{"formula": "AlPt3Ca2", "sg": "R-3m", "xc": "DFT (r2SCAN)", "450 nm reflectance [%]": 51, "550 nm reflectance [%]": 65, "633 nm reflectance [%]": 68, "650 nm reflectance [%]": 68}
{"formula": "La5CaP6", "sg": "C2/m", "xc": "r²SCAN+rVV10", "450 nm reflectance [%]": 27, "550 nm reflectance [%]": 27, "633 nm reflectance [%]": 28, "650 nm reflectance [%]": 28}
{"formula": "Sn5Nb6Sc", "sg": "R-3m", "xc": "DFT (r2SCAN)", "450 nm reflectance [%]": 48, "550 nm reflectance [%]": 49, "633 nm reflectance [%]": 51, "650 nm reflectance [%]": 52}
{"formula": "Y4C2Se", "sg": "R-3m", "xc": "r²SCAN+rVV10", "450 nm reflectance [%]": 35, "550 nm reflectance [%]": 31, "633 nm reflectance [%]": 32, "650 nm reflectance [%]": 32}
{"formula": "GaCaSr2", "sg": "P4/mmm", "xc": "DFT (r2SCAN)", "450 nm reflectance [%]": 49, "550 nm reflectance [%]": 60, "633 nm reflectance [%]": 73, "650 nm reflectance [%]": 74}
{"formula": "Al2Pt4La3", "sg": "C2/m", "xc": "DFT (r2SCAN)", "450 nm reflectance [%]": 42, "550 nm reflectance [%]": 46, "633 nm reflectance [%]": 54, "650 nm reflectance [%]": 55}
{"formula": "InPd3La2Si4", "sg": "P-4m2", "xc": "DFT (r2SCAN)", "450 nm reflectance [%]": 48, "550 nm reflectance [%]": 49, "633 nm reflectance [%]": 46, "650 nm reflectance [%]": 46}
{"formula": "Al6GaMg", "sg": "Amm2", "xc": "DFT (r2SCAN)", "450 nm reflectance [%]": 90, "550 nm reflectance [%]": 89, "633 nm reflectance [%]": 87, "650 nm reflectance [%]": 86}